Computed values

NaBa3BiO6 [No. 167] by HSE06 → calculated E_g^dir 3.69 eV, calculated band gap including spin-orbit coupling 3.54 eV